Computed values

At the M08-HX level, BaBiIO2 (I4mm, no. 107) (+4.5% shear strain between [100] and [001]) shows a calculated band-gap energy of 5.56 eV.
According to HSE06+D3(BJ), P2Se (P21/m, no. 11) has a calculated band-gap energy of 0.52 eV.
In experiments on LuO4V (I41/amd), the band gap is 3.8 eV (single crystal). At the HISS+SOC level, LuO4V (Cmcm, no. 63) shows a calculated band-gap energy of 5.59 eV.
According to r2SCAN, Co4NiPdY6 (I4/mmm, no. 139) (+2.4% uniaxial strain along [100], other dimensions held) has a calculated band-gap energy of 0.00 eV.
At the HSE06 level, AlAuPdZr (Imm2, no. 44) shows a calculated band-gap energy of 0.00 eV.
According to HSE06, Ag3Al2Cu3 (P-62m, no. 189) (on the lattice of Au3Ag3Al2) has a calculated band-gap energy of 0.00 eV.
At the HSE06 level, As3SbY4 (Cmmm, no. 65) shows a calculated band-gap energy of 0.00 eV.
At the HSE12+SOC level, Al2In3P3Sb2 (R3m, no. 160) (+1.5% shear strain between [11-20] and [0001]) shows a calculated band-gap energy of 0.21 eV.
According to GW (G0W0@HSE06), Ga6Se5S (P3m1) (at 3 GPa) has a calculated band-gap energy of 1.96 eV.
According to HSE06, HgMg3O4 (P-43m, no. 215) has a calculated band-gap energy of 2.38 eV.
According to HSE03, Au6Ga3NbTa2 (Cmmm, no. 65) has a calculated band-gap energy of 0.00 eV.
At the HSE12s+SOC level, AuPtSi2Sr (I-4m2, no. 119) (on the lattice of SrAuCuSi2) shows a calculated band-gap energy of 0.00 eV.